compound & method & remark & reaction energy (each species adsorbed separately) [eV] \\
\hline
BBB* → B2* + B* on Ru(0001) & RPBE//rev-vdW-DF2 & not checked against measurements & 0.41 \\
reaction of adsorbed HBr with adsorbed O to form adsorbed OH and adsorbed Br on molybdenum (110) & r2SCAN+rVV10//rev-vdW-DF2 & not checked against measurements & -1.61 \\